Simulation summary

With r2SCAN+rVV10, we obtain for C$_{18}$H$_{14}$Cl$_2$OTi (space group P$\bar{1}$) a mean Bader charge (Ti) of 2.00 e, a mean Bader charge (H) of 0.07 e, a mean Bader charge (C) of -0.04 e, a mean Bader charge (O) of -1.17 e and a mean Bader charge (Cl) of -0.61 e.

With r2SCAN+U+rVV10, we obtain for Br$_8$Co$_2$CsY (space group C2/m) a mean Bader charge (Cs) of 0.88 e, a mean Bader charge (Y) of 2.10 e, a mean Bader charge (Co) of 1.10 e and a mean Bader charge (Br) of -0.65 e.

Calculations on As$_4$HfNi$_4$TiZr (space group Pm) with r2SCAN meta-GGA yield a mean Bader charge (Hf) of 1.71 e, a mean Bader charge (Zr) of 1.62 e, a mean Bader charge (Ti) of 1.40 e, a mean Bader charge (Ni) of -0.20 e and a mean Bader charge (As) of -0.98 e.

Calculations on Ba$_2$CuRhZn$_6$ (space group Fm$\bar{3}$m) with r2SCAN meta-GGA yield a mean Bader charge (Ba) of 1.22 e, a mean Bader charge (Rh) of -1.08 e, a mean Bader charge (Cu) of -0.63 e and a mean Bader charge (Zn) of -0.12 e.

Calculations on Ca$_2$CoGa$_3$ (space group P6$_3$/mmc) with r2SCAN meta-GGA yield a mean Bader charge (Ca) of 1.29 e, a mean Bader charge (Co) of -0.59 e and a mean Bader charge (Ga) of -0.67 e.

Calculations on In$_4$MgY$_5$ (space group P4/mmm) with r2SCAN meta-GGA yield a mean Bader charge (Y) of 1.34 e, a mean Bader charge (Mg) of -0.62 e and a mean Bader charge (In) of -1.52 e.

With r2SCAN+rVV10, we obtain for CrGeSe$_3$ (space group P2$_1$/m) a mean Bader charge (Cr) of 1.23 e, a mean Bader charge (Ge) of 0.85 e and a mean Bader charge (Se) of -0.70 e.

With r2SCAN meta-GGA, we obtain for Ge$_4$La$_3$Zn$_4$ (space group C2/m) a mean Bader charge (La) of 1.46 e, a mean Bader charge (Zn) of -0.15 e and a mean Bader charge (Ge) of -0.95 e.

Calculations on K3Tl3ZrO8 (space group R-3m) with r2SCAN meta-GGA yield a mean Bader charge (K) of 0.84 e, a mean Bader charge (Tl) of 1.54 e, a mean Bader charge (Zr) of 2.64 e and a mean Bader charge (O) of -1.23 e.

With r2SCAN meta-GGA, we obtain for CoRbRhSe$_3$ (space group P2$_1$/m) a mean Bader charge (Rb) of 0.81 e, a mean Bader charge (Co) of 0.65 e, a mean Bader charge (Rh) of 0.35 e and a mean Bader charge (Se) of -0.60 e.

With r2SCAN meta-GGA, we obtain for Al$_2$Ca$_3$Zn$_4$ (space group C2/m) a mean Bader charge (Ca) of 1.35 e, a mean Bader charge (Zn) of -1.05 e and a mean Bader charge (Al) of 0.07 e.

With r2SCAN meta-GGA, we obtain for Ir$_2$LaRh (space group R$\bar{3}$m) a mean Bader charge (La) of 1.55 e, a mean Bader charge (Rh) of -0.29 e and a mean Bader charge (Ir) of -0.63 e.

With r2SCAN meta-GGA, we obtain for As$_4$Ca$_2$CuRh$_3$ (space group P$\bar{4}$m2) a mean Bader charge (Ca) of 1.43 e, a mean Bader charge (Rh) of -0.52 e, a mean Bader charge (Cu) of 0.13 e and a mean Bader charge (As) of -0.36 e.

Calculations on Lu3TlN (space group Pm-3m) with r2SCAN meta-GGA yield a mean Bader charge (Lu) of 1.46 e, a mean Bader charge (Tl) of -2.32 e and a mean Bader charge (N) of -2.07 e.

With r2SCAN meta-GGA, we obtain for Au7In2SnSb2 (space group C2/m) a mean Bader charge (Au) of -0.45 e, a mean Bader charge (In) of 0.79 e, a mean Bader charge (Sn) of 0.79 e and a mean Bader charge (Sb) of 0.37 e.

Calculations on Ge$_2$NiSn$_3$Y$_3$ (space group P$\bar{6}$2m) with r2SCAN meta-GGA yield a mean Bader charge (Y) of 1.60 e, a mean Bader charge (Ni) of -0.68 e, a mean Bader charge (Sn) of -0.44 e and a mean Bader charge (Ge) of -1.41 e.

With r2SCAN+rVV10, we obtain for Bi$_2$NdRb$_3$Se$_6$ (space group C2/m) a mean Bader charge (Rb) of 0.79 e, a mean Bader charge (Nd) of 1.89 e, a mean Bader charge (Bi) of 1.20 e and a mean Bader charge (Se) of -1.11 e.

Calculations on Na2Mn2(C2O4)(SO3)2·2H2O (space group C2/c) with r2SCAN+U+rVV10 yield a mean Bader charge (Na) of 0.90 e, a mean Bader charge (Mn) of 1.60 e, a mean Bader charge (H) of 0.62 e, a mean Bader charge (C) of 1.74 e, a mean Bader charge (S) of 2.60 e and a mean Bader charge (O) of -1.35 e.

With r2SCAN+rVV10, we obtain for ordered CsGa$_{0.5}$Al$_{0.5}$Se$_2$ (space group C2) a mean Bader charge (Cs) of 0.82 e, a mean Bader charge (Ga) of 1.06 e, a mean Bader charge (Al) of 2.23 e and a mean Bader charge (Se) of -1.23 e.

With r2SCAN meta-GGA, we obtain for AlBCa$_2$Pt$_6$ (space group R$\bar{3}$m) a mean Bader charge (Ca) of 1.45 e, a mean Bader charge (Pt) of -0.88 e, a mean Bader charge (Al) of 2.05 e and a mean Bader charge (B) of 0.35 e.

With r2SCAN meta-GGA, we obtain for Fe2Pt3Ag (space group P4/mmm) a mean Bader charge (Fe) of 0.84 e, a mean Bader charge (Pt) of -0.63 e and a mean Bader charge (Ag) of 0.20 e.

Calculations on DyAl3 (space group R-3m) with r2SCAN meta-GGA yield a mean Bader charge (Dy) of 1.19 e and a mean Bader charge (Al) of -0.40 e.

Calculations on Y8PTe3Se3 (space group R-3m) with r2SCAN+rVV10 yield a mean Bader charge (Y) of 1.56 e, a mean Bader charge (P) of -2.24 e, a mean Bader charge (Te) of -1.59 e and a mean Bader charge (Se) of -1.82 e.

Calculations on NaCu3F7 (space group C2/c) with r2SCAN+U yield a mean Bader charge (Na) of 0.92 e, a mean Bader charge (Cu) of 1.43 e and a mean Bader charge (F) of -0.75 e.

Calculations on Mg2NbN3 (space group C2/m) with r2SCAN meta-GGA yield a mean Bader charge (Mg) of 1.72 e, a mean Bader charge (Nb) of 2.46 e and a mean Bader charge (N) of -1.97 e.

Calculations on Dy$_5$Ni$_2$Sb (space group I4/mcm) with r2SCAN meta-GGA yield a mean Bader charge (Dy) of 1.16 e, a mean Bader charge (Ni) of -1.88 e and a mean Bader charge (Sb) of -2.03 e.

Calculations on CaAuSn (space group Imm2) with r2SCAN meta-GGA yield a mean Bader charge (Ca) of 1.41 e, a mean Bader charge (Au) of -1.16 e and a mean Bader charge (Sn) of -0.25 e.

Calculations on SSb$_4$Y$_5$ (space group Immm) with r2SCAN+rVV10 yield a mean Bader charge (Y) of 1.74 e, a mean Bader charge (Sb) of -1.78 e and a mean Bader charge (S) of -1.58 e.

Calculations on SrAu2SiTe4 (space group I222) with r2SCAN+rVV10 yield a mean Bader charge (Sr) of 1.54 e, a mean Bader charge (Au) of -0.24 e, a mean Bader charge (Si) of 0.82 e and a mean Bader charge (Te) of -0.47 e.

Calculations on ordered YTe$_{0.75}$Se$_{0.25}$ (space group Cmmm) with r2SCAN+rVV10 yield a mean Bader charge (Y) of 1.63 e, a mean Bader charge (Te) of -1.55 e and a mean Bader charge (Se) of -1.86 e.

With r2SCAN+rVV10, we obtain for Ba$_2$BiPd$_4$Sb$_3$ (space group P$\bar{4}$m2) a mean Bader charge (Ba) of 1.29 e, a mean Bader charge (Pd) of -0.60 e, a mean Bader charge (Bi) of 0.13 e and a mean Bader charge (Sb) of -0.10 e.

Calculations on AlAs$_2$NaRb$_2$ (space group Ibam) with r2SCAN+rVV10 yield a mean Bader charge (Rb) of 0.72 e, a mean Bader charge (Na) of 0.79 e, a mean Bader charge (Al) of 1.93 e and a mean Bader charge (As) of -2.09 e.